{"formula": "Ba2P", "sg": "R-3m", "xc": "r2SCAN meta-GGA", "ΔE_f [eV per atom]": -1.04}
{"formula": "LuCuSe2", "sg": "C2/m, no. 12", "case": "(100) surface plane", "xc": "r2SCAN meta-GGA", "ionisation energy [eV]": 5.13}
{"formula": "AgZn2AlTeS3", "sg": "Pmn2_1, no. 31", "xc": "the study of doping limits (r2SCAN, against HSE06's band edges)", "p-type doping limit above the VBM [eV]": 0.65, "n-type doping limit below the CBM [eV]": 1.23, "doping limit (lesser of n-type and p-type) [eV]": 0.65}
{"formula": "LiYSnWO6", "sg": "P2_1, no. 4", "xc": "HSE06 hybrid DFT", "theoretical lowest direct bandgap [eV]": 2.71}